DFT results

* NiPdSi (space group P-62m): r2SCAN + SOC (remark: The undoped crystal's own electrons and holes change the coefficient by 10 μV/K or more up to 10²¹ per cm³ at 300 K, up to 10²¹ at 600 K and up to 10²¹ at 900 K, and the second set's often at heavier doping and lower temperature too. Those values hang on the overlap, and on giving electrons and holes the same relaxation time) undoped carriers of each sign (300 K) 2.2e+21 per cm³, undoped carriers of each sign (600 K) 2.2e+21 per cm³, undoped carriers of each sign (900 K) 2.3e+21 per cm³
* ZnCdTeSe (space group I212121, No. 24), evaluated at temperature T = 300 K: r2SCAN+rVV10 median free path (heat carriers) 100 nm, median speed (heat carriers) 1.9 km/s, median lifetime (heat carriers) 55 ps
* Bi2OSe2 (space group Ibam, No. 72): HSE06 electronic permittivity 12.7, refractive index 3.56, birefringence 0.615, reflectance below the gap 0.315, electronic polarisability 23.0 Å³ per formula unit
* double perovskite NbInBa2O6, mobile electrons: HSE06 + SOC Seebeck coefficient at 900 K (doping 1e+18 per cm³) -851 μV/K, Seebeck coefficient at 900 K (doping 1e+19 per cm³) -652 μV/K, Seebeck coefficient at 900 K (doping 1e+20 per cm³) -454 μV/K, Seebeck coefficient at 900 K (doping 1e+21 per cm³) -257 μV/K
* Ba2MnSi2O7 (space group P-421m): r2SCAN+U and HSE06 largest shear thickness coupling k2 0.1 %, largest clamped film e31f 0.13 C/m², largest harvesting figure 0.24 GPa
* TiHf2Mg3N6 (space group C2/m, No. 12), holes: r2SCAN + SOC (remark: The undoped crystal's own electrons and holes change the coefficient by 10 μV/K or more up to 10¹⁸ per cm³ at 900 K, and the second set's often at heavier doping and lower temperature too. Those values hang on the gap, and on giving electrons and holes the same relaxation time. r2SCAN usually makes a gap too narrow. HSE06 gives these bands a gap of 1.73 eV) Seebeck coefficient at 600 K (doping 1e+18 per cm³) 652 μV/K, Seebeck coefficient at 600 K (doping 1e+19 per cm³) 456 μV/K, Seebeck coefficient at 600 K (doping 1e+20 per cm³) 273 μV/K, Seebeck coefficient at 600 K (doping 1e+21 per cm³) 129 μV/K
* ScRh3B (space group Pm-3m): r²SCAN phonon energy below which half of the resistivity at 77 K lies 15 meV
* monoclinic Cu2SiS3 (space group Cc, No. 9): r²SCAN mean linear thermal expansion at 300 K 11.1 ppm/K, mean linear thermal expansion from 300 to 1000 K 12.2 ppm/K, fully quasi harmonic thermal expansion at 300 K 11.7 ppm/K, mean Gruneisen parameter at 300 K 1.38, thermal pressure at 300 K 2.9 MPa/K, zero point swelling 0.68 % of volume
* Ni3Cu (space group Pm-3m): r²SCAN mean phonon frequency (Ni) 204 cm-1, mean phonon frequency (Cu) 204 cm-1
* Ag2Al2SeS3 (space group C2): r²SCAN highest polar longitudinal frequency 486 cm-1
* CuCs2Br4 (space group Pnma, No. 62): r2SCAN+rVV10 mean on site force constant (Cs) 24 N/m, mean on site force constant (Cu) 113 N/m, mean on site force constant (Br) 51 N/m
* SrMoSiO5 (space group C2/c): r2SCAN+U isochoric specific heat at 298 K 0.492 J/(g K)